[DFT-r2SCAN] Fe4DySi2 (space group Pnnm) (remark: 4f moments left out): largest atomic moment = 2.57 μB, magnetisation = 1.07 T, size of the spin polarisation at Fermi level = 26 %, lead of parallel spins over the best other order = 6 meV per magnetic atom
[DFT-r2SCAN] Mn2Ti (space group P6_3/mmc): largest atomic moment = 2.85 μB, magnetisation = 0.00 T, size of the spin polarisation at Fermi level = 0.00 %
[DFT-r2SCAN] GaMn4CuSe8 (space group F-43m): largest atomic moment = 3.98 μB, magnetisation = 0.62 T, size of the spin polarisation at Fermi level = 96 %, lead of parallel spins over the best other order = 62 meV per magnetic atom
[DFT-r2SCAN] ZrGdO4 (space group C2/m): largest atomic moment = 6.82 μB, magnetisation = 0.00 T, lead of parallel spins over the best other order = -2 meV per magnetic atom